hybrid DFT (HSE06) run on interstitial O near the interface of Al2SiO5 on GaN(0001), 5.4 Å into the GaN from interface 2, the N face, (000-1), of GaN against Al2SiO5, bonded to 4 Ga at charge +2, bonded to 3 Ga at charge -2 (remark: one site in one model; a metastable level; this method missed its lab check) finished: E(-1/-2) − E_V, with E_V of GaN = 2.14 eV, conduction band minimum of GaN minus the (-1/-2) charge transition level = 1.07 eV, ε(-1/-2) − E_VBM, a-Al2SiO5 = 3.09 eV, trap level (-1/-2) below E_C of a-Al2SiO5 = 2.63 eV
rev-vdW-DF2//r²SCAN+rVV10 run on acetylacetone (enol) adsorbed on hydroxylated α-Al2O3(1-102), with 4.1 terminal OH and 4.1 bridging OH per nm², coverage 0.82 per nm², reacted: split into C5H7O2 (on Al) and H (on O), 1 O-H bond opened (remark: not checked against measurements; other products may be lower) finished: reactive adsorption energy from the gas (negative if exothermic) = -1.56 eV
DD-PBE0 on r²SCAN geometries run on interstitial Co in amorphous Zr2Al2O7, charge state q = 0, arithmetic mean over cells (remark: not checked against measurements; a learned potential made the glass; charge or spin leaves the guest in some cells; a lower path may be missing) finished: activation barrier for moving 10 Å from the ground-state site = 1.90 eV
ωB97X-D3(BJ) run on product complex for the gas-phase ligand-exchange reaction InH2(CH3) + AlH3 → InH3 + AlH2(CH3), spin singlet finished: r(In–C) of the scissile bond = 4.02 Å, indium-carbon bond order from Mayer analysis for the bond that the reaction breaks = 0.00, r(Al–H) of the scissile bond = 3.74 Å, aluminum-hydrogen bond order from Mayer analysis for the bond that the reaction breaks = 0.00, indium–hydrogen distance for the bond that the reaction forms = 1.70 Å, Mayer bond order for the indium–hydrogen bond established in the course of the reaction = 0.96